Computed values

1. interstitial O near the interfaces of the Si(001)/SiO2/Hf0.5Zr0.5O2 stack, depth 0.6 Å in Si at interface 1 (top (001) Si face against SiO2), bonded to 2 Si in charge state 0 and to 2 Si in charge state -2: HISS (remark: one site in one model; a metastable level in HSE06; its rebonding leaves an atom further out short of a bond; not converged with the cell's size; its depth differs with its charge; the same calculation in HSE06 missed its lab check) -1/-2 trap level above the silicon valence band edge 1.18 eV